r²SCAN ΔSCF run on amorphous phase of In-Ga-Zn-O with 3:1:1 cation stoichiometry, In atom (neighbours O at 2.10, 2.17, 2.18, 2.18 and 2.26 Å; nearest metal In at 3.27 Å), melt-quench model no. 8, without defects (remark: not checked against measurements; a learned potential made the glass) finished: In 3d core-level shift (CLS) from the mean In binding energy in the pristine film = 0.43 eV
LAK ΔSCF on r²SCAN geometries run on amorphous phase of In-Ga-Zn-O with 5:1:3 cation stoichiometry, In atom (neighbours O at 2.06, 2.13, 2.16 and 2.20 Å; H at 1.85 Å; nearest metal Zn at 3.10 Å; 1.85 Å from the defect) at an O vacancy holding one H (charge -1; as H on metal; the missing O was bonded to 4 In; nearest metals In at 1.8 Å, In at 1.9 Å, In at 2.1 Å, In at 2.8 Å and Ga at 3.7 Å) (remark: not checked against measurements; a learned potential made the glass; it may ionize in a larger cell; metals trap two of the electrons, and in HSE06 such forms are almost never as stable as charge +1; without the cell's charged background, about 0.2 eV higher per unit of positive charge) finished: In 3d core-level shift (CLS) from the mean In binding energy in the pristine film = -0.10 eV
HSE06 ΔSCF on r²SCAN geometries run on amorphous In-Ga-Zn oxide (In:Ga:Zn = 10:1:1), In atom (neighbours O at 2.11, 2.16, 2.18 and 2.22 Å; H at 1.76 Å; nearest metal In at 3.09 Å; 1.76 Å from the defect) at an O vacancy with one H 2.3 Å away (charge -1; as H on metal; the missing O was bonded to 3 In; the metals nearest to the vacant site are In at 1.5 Å, In at 1.9 Å, In at 2.3 Å, In at 3.1 Å and In at 3.5 Å) (remark: not checked against measurements; a learned potential made the glass; it may ionize in a larger cell; metals trap two of the electrons, and in HSE06 such forms are almost never as stable as charge +1; without the cell's charged background, about 0.2 eV higher per unit of positive charge) finished: In 3d core-level shift (CLS) from the mean In binding energy in the pristine film = -0.21 eV
r²SCAN ΔSCF run on amorphous In-Zn oxide (In:Zn = 1:2), In atom (with a share of the trapped electrons; neighbours O at 2.08, 2.08, 2.32 and 2.36 Å; nearest metal In at 2.91 Å; 3.43 Å from the defect) at interstitial H (charge -1; as a hydroxyl; nearest metals Zn at 2.5 Å, Zn at 2.6 Å, Zn at 2.7 Å, Zn at 2.8 Å and Zn at 2.9 Å) (remark: not checked against measurements; a learned potential made the glass; it may ionize in a larger cell; metals trap two of the electrons, and in HSE06 such forms are almost never as stable as charge +1; includes a lasting rearrangement of the glass; without the cell's charged background, about 0.2 eV higher per unit of positive charge) finished: In 3d core-level shift (CLS) from the mean In binding energy in the pristine film = -0.39 eV